Simulation summary

r²SCAN predicts that ReO3-type scandium fluoride has a crystallographic density D_x of 2.59 g/cm3, a formation energy with respect to competing phases of -4235 meV/atom and a cohesive energy per atom of 5.90 eV atom⁻¹. When it is measured, the density is 2.5 g/cm³ and the cohesive energy is 5.86 eV per atom (heats of formation).

G0W0 from r2SCAN gives tetragonal InNi₂Zr₂ (space group P4/mbm, tetragonal) an inelastic lifetime τ of 2 eV electrons in the G0W0 approximation of 7.8 fs, an electron inelastic mean free path λ at 2 eV in the G0W0 approximation of 1.9 nm, an electron inelastic mean free path λ at 5 eV in the G0W0 approximation of 0.6 nm, a G0W0 hole lifetime at 2 eV of 6.1 fs and a G0W0 hole inelastic mean free path at 2 eV of 0.6 nm.

perturbation theory (r2SCAN) predicts that orthorhombic CdCu₂SiTe₂S₂ (space group Fmm2, orthorhombic) has an ε_∞ used in AMSET of 8.8.

r²SCAN gives orthorhombic NbTa₄B₆ (101) (space group Cmmm, orthorhombic) a workfunction of 4.32 eV.

r2SCAN+U gives huanzalaite (magnesium tungstate) a shear modulus of 70 GPa and a Young's modulus E of 182 GPa.

r²SCAN gives orthorhombic lithium potassium sulfate (KLiSO₄) (space group Pna2₁, orthorhombic) a crystallographic density D_x of 2.42 g/cm3, a formation energy with respect to competing phases of -4 meV/atom and a cohesive energy per atom of 4.44 eV atom⁻¹. As measured, KLiSO4 (P63) has a density of 2.393 g/cm³.

r²SCAN gives tetragonal Ga₂Mg₂SrN₄ (space group P4/m, tetragonal) a K_0 of 130 GPa.

r²SCAN gives tetragonal Ga₂CuAgSe₄ (space group I4̄, tetragonal) a crystallographic density D_x of 5.58 g/cm3, a formation energy with respect to competing phases of 11 meV/atom and a cohesive energy per atom of 3.37 eV atom⁻¹.